Simulation summary

1. Gd1 O6 Sb1 Ti1 in Pna21, no. 33, metal: Li: r2SCAN meta-GGA onset voltage of reduction relative to lithium 2.47 V, Q_red (first step, Li uptake) 112 mAh/g
2. SnV3O9 in Cc, metal: Li: r2SCAN+U onset voltage of reduction relative to lithium 3.61 V, Q_red (first step, Li uptake) 48 mAh/g